formula  case  functional  remark  Bader charge of the reacting Ru atom at the transition state [e]  Bader charge of the reacting C atom at the transition state [e]  Bader charge of the reacting H atom at the transition state [e]
Ru (0001), bare  reaction HfCp(NMe2)3 → C11H22HfN3* + H* (by C-H scission; HfCp(NMe2)3 = (cyclopentadienyl)tris(dimethylamido)hafnium) at a full inhibitor layer of isopropanol (bound by iPrOH → C3H7O* + ½ H2; 3.8 per nm²), 1.57 nm² cell  r2SCAN+rVV10  the inhibitors move aside, over an unknown barrier  0.09  -0.24  -0.04